DFT results

compound & case & method & remark & theoretical energy gap of the slab prior to the recoil event [eV] \\
\hline
hydroxylated monoclinic HfO2(-111), with 2.3 terminal OH, 2.3 bridging OH and 2.3 H2O per nm² & recoil ejection of Hf from the surface, kick along the outward normal to the Hf atom, which has 6 Hf-O bonds to the surface and lies 2.31 Å below the highest atom, 1.31 nm² cell at 0 K & DFT (r2SCAN) & on a coarse k-mesh that may miss the band edges & 4.93 \\